[HSE06 hybrid DFT] AlYO₃ in C2/m: average distance d_avg from Y to the 3 nearest atoms = 2.207 Å